Crystal; Case; Functional; Remark; Mean Born effective charge of Zr along a [e]; Mean Born effective charge of Zr along b [e]; Mean Born effective charge of Zr along c [e]; Mean Born effective charge of O along a [e]; Mean Born effective charge of O along b [e]; Mean Born effective charge of O along c [e]
SrZrO₃–BaZrO₃ perovskite superlattice with (001) orientation; 1 and 1 cation planes in turn, stress-free, space group P21/m, pseudocubic axes a ≤ b; PBEsol on r2SCAN+rVV10 geometries; "not checked against measurements; its symmetry isn't settled"; 6.04; 6.02; 5.99; -2.86; -2.91; -2.87